tetragonal PbHg2ZnS4 (lead mercury zinc sulfide) [I-42m, tetragonal]
functional: r2SCAN+rVV10+SOC
volume: 25 Å³/atom